First-principles data

thermal ALD of Ir on Ir(111) using Ir(CH2CHCH2)3 and H2O2 (doses: 10 Pa for 2 s then 100 Pa for 10 s, with 5 s purges) was studied in a mean-field microkinetic model on optB88-vdW//rev-vdW-DF2 (worse than guessing on published processes) (remark: this model missed its lab check; the precursor already loosens a ligand as it lands; the model has no sink for the precursor's carbon, so any that stays limits growth; no sign that the precursor is stable; near this end, the outcome rests on a by-product's vapour pressure, which is very unsure), where its highest temperature of the ALD window (scanned from 50 to 400 °C) equals 350 °C. Within a mean-field microkinetic model on r2SCAN+rVV10//rev-vdW-DF2 (worse than guessing on published processes), Rh growth on Rh(111) by thermal ALD with successive exposures to Rh(hexafluoroacetylacetonate)(CO)2, CH3CH2I and H2 (doses: 10 Pa for 2 s then 100 Pa for 10 s then 100 Pa for 10 s, with 5 s purges, hfac: hexafluoroacetylacetonate) (remark: this model missed its lab check; the model has no sink for the precursor's carbon, so any that stays limits growth; no sign that the precursor is stable; the slab's lower magnetic state isn't used) is found to have a highest temperature of the ALD window (scanned from 50 to 400 °C) of 400 °C.